Simulation summary

Ir2PtNi (space group I-4m2), -0.75% biaxial strain in the (001) plane / r2SCAN / strain normal to the (001) plane 0.707 %
Cs3YNb2O8 (space group P-3m1) / PBEsol / mean electronic relative permittivity 3.431 / long-wavelength refractive index (mean over directions) 1.852 / birefringence (extraordinary less ordinary index) -0.007
WZn2Ga (space group P4/mmm) / r2SCAN / resistivity times mean free path, ρλ (in the basal plane) 10.72 10⁻¹⁶ Ω m² / resistivity times mean free path, ρλ (along c) 16.16 10⁻¹⁶ Ω m²
LiInCu4 (space group F-43m) / LAK (remark: doubtful: it includes the strain energy of another functional's geometry) / formation energy -0.05 eV/atom